First-principles data

DFT (r2SCAN) predicts that the In2Ga2AlN5 (100) surface in C2 (d_slab = 14.8 Å) has a surface energy of 2.99 J/m2.
DFT-PBEsol predicts that the CaPtPdIn (110) surface in F-43m (d_slab = 4.7 Å) has a surface energy of 0.65 J/m2.
hybrid DFT (HSE06) gives the HfPd4Al3 (11-20) surface in R-3m (d_slab = 4.4 Å) (remark: doubtful: it includes the strain energy of another functional's geometry) a surface energy of 1.37 J/m2.
rMS-RPBEl gives the CaCu4Zn4 (100) surface in I4/m (d_slab = 8.2 Å) (remark: doubtful: it includes the strain energy of another functional's geometry) a surface energy of 0.65 J/m2.